Computed values

O_i point defect near the SiO$_2$-on-Si$_3$N$_4$ interface, 1.4 Å from interface 2 in a-Si$_3$N$_4$, bonded to 2 Si for q = +2 and to 2 Si for q = -2 by r2SCAN (remark: one site in one model; shallow levels aren't counted; includes a wider rearrangement of the stack; its depth differs with its charge) => stable charge with the Fermi level at the VBM of amorphous Si3N4 1 e, stable charge with the Fermi level at the CBM of amorphous Si3N4 -2 e
m-ZrO$_2$, Al–Ge defect pair (Al$_\text{Zr}$–Ge$_\text{Zr}$), charge -1, atom: O with 1 Al at 1.92 Å and 2 Zr at 2.13 to 2.17 Å, 1.9 Å from the defect by r2SCAN ΔSCF (remark: such values missed their lab check) => core-level O 1s binding-energy shift (relative to the same site in the perfect crystal) -0.72 eV, core-level O 1s binding-energy shift (relative to the mean over O's sites in the perfect crystal) -0.50 eV, initial-state part of the O 1s shift (relative to the same site in the perfect crystal) -0.77 eV, final-state (screening) part of the O 1s shift (relative to the same site in the perfect crystal) 0.05 eV
clean (10$\bar{1}$0)-oriented GaN surface, surface Ga atom (bonded to 3 N, and to O of the adsorbate; 0.1 Å above the adsorbate-free surface's top heavy atom) beside reacted RuO4 (split into O3Ru (on Ga and N) and O (on Ga)), surface coverage 1.01 nm⁻² by HSE06 ΔSCF on r2SCAN+rVV10 geometries (remark: its lab check passed, but had no case like this; its calibration, in a metal, may not carry over; other products may be lower; less sure, as electrons probably drifted into a level that the hole pulls down) => core-level Ga 2p3/2 binding energy (from the vacuum level of the adsorbate-free surface, calibrated to one measured line) 1122.48 eV
H_i in a-In-W-O (In:W = 5:1), mean over samples by DD-PBE0 + transition-state theory with r2SCAN prefactors (remark: a learned potential made the glass; the activation energy is too high, to judge by measurements on In-Ga-Zn oxides) => activation energy of the defect's diffusivity (charge +1, 100 to 400 °C) 1.32 eV
a free-standing (001) film of 6 cation layers cut from antipolar orthorhombic (Pbca) Hf0.5Zr0.5O2, indexed on a 10.0 × 5.2 × 5.1 Å cell, Hf and Zr in alternate planes, bare, doped with 2 N for O and 1 O vacancy per 53 Å² cell, dopants in the second cation layer by r2SCAN on r2SCAN+rVV10 geometries (remark: not checked against measurements; includes a lasting rearrangement of the host; includes a move of the O vacancy to the surface) => solution energy (taking up NH3 and giving off H2O) 2.684 eV per N, change on doping in the vacuum-level step (face near the dopants minus far face) 0.59 eV
4H-SiC, complex of a F dopant on a C site and a vanadium dopant on a Si site, 4H polytype, charge +3, spin 1/2, on the quasi-cubic site of C and the quasi-cubic site of Si, about C1 symmetry, nucleus: V with 4 C at 1.89 to 2.18 Å and 3 Si at 2.56 to 2.62 Å, part of the defect and with the most spin by r2SCAN on HSE06 geometries (remark: transition-metal guests' couplings missed their lab check; the orbital term is left out, and may be large) => isotropic ⁵¹V hyperfine coupling a -43.7 MHz, axial ⁵¹V hyperfine coupling b (A∥ = a + 2b) -78.2 MHz
H/Ge(111) at a coverage of one H on every top-layer Ge atom, etch step (*Ge)SiF3 + HF(g) → *GeH + SiF4(g) (HF breaking the last Si-Ge back bond), supercell cross-section 1.25 nm² by HSE06-D3(BJ)//r2SCAN+rVV10 with a ωB97M-V cluster correction (remark: not checked against measurements) => adsorption energy before reaction (negative if bound) -0.21 eV, reaction energy (from the separated reactants to the separated products) -1.04 eV, reaction energy (from the separated reactants to the adsorbed products, before desorption) -1.25 eV, desorption energy of the gaseous product 0.21 eV
InGaZnO4 in P2/m, Re on Ga's site, Ga and Zn ordered in rows, charge +2, spin 1, about Cs symmetry, nucleus: O with 1 Re at 1.86 Å, 1 Ga at 1.99 Å and 1 Zn at 2.11 Å, 1.86 Å from the atom with the most spin, mean of 2 alike by PBEsol on HSE06 geometries => isotropic ¹⁷O hyperfine coupling a -2.17 MHz, axial ¹⁷O hyperfine coupling b (A∥ = a + 2b) -9.17 MHz, quadrupole coupling eQVzz/h of ¹⁷O 5.77 MHz, net spin on the atom (in its Voronoi cell) 0.120 electrons
amorphous indium-zinc oxide (2:1 In:Zn), O atom (bonded to 4 Zn; 2.91 Å from the defect) at interstitial H (charge -1; as H on metal; nearest metals In at 1.8 Å, Zn at 2.2 Å, Zn at 2.5 Å, In at 2.7 Å and In at 3.0 Å) by LAK on r2SCAN geometries (remark: such values missed their lab check; a learned potential made the glass; usually not the lowest form at this charge; includes a lasting rearrangement of the glass) => quadrupole coupling C_Q of ¹⁷O -1.60 MHz
gaseous GeH(NH2)3, name: triaminogermane by binary-encounter-Bethe (BEB) theory on G0W0 levels//ωB97X-D3(BJ) (remark: this method missed its lab check) => peak total electron-impact ionization cross section 12.3 Å²
hydroxylated monoclinic HfO2(001), with 7.6 bridging OH per nm², then modified (OH replaced by Br: 5.7 per nm²), recoil ejection of HfBr from the surface, HfBr (bridging ligands included) given a 15.82 eV kick normal to and out of the surface, 4 Hf-O, 1 Hf-Br and 1 Br-Hf bonds to the surface, Hf lying 2.67 Å below the top atom, 1.06 nm² lateral cell, 0 K, one MD run, desorbing fragment = kicked atoms with retained ligands, minus any that broke loose by r2SCAN molecular dynamics (remark: may be off, as the trajectory didn't conserve energy well) => rise of the departing fragment (at 167.8 fs) 3.51 Å, rise of the departing fragment (at 214.3 fs) 4.01 Å, rise of the departing fragment (at 274.3 fs) 4.51 Å, rise of the departing fragment (at 332.8 fs) 5.01 Å, rise of the departing fragment (at 424.3 fs) 5.51 Å, rise of the departing fragment (at 487.3 fs) 6.01 Å
a rearranged form of α-cristobalite SiO2(101) with NH2, after replacing 0.6 NH2 per nm² by F, 1.63 nm² cell by r2SCAN+rVV10 (remark: from a provisional projection; the surface is metastable, as it has a lower form) => mean ICOHP of the intact back bonds to O before the modification (surface Si bonded to 1 F of the added atoms) -8.86 eV, mean ICOHP of the intact back bonds to O after the modification (surface Si bonded to 1 F of the added atoms) -9.16 eV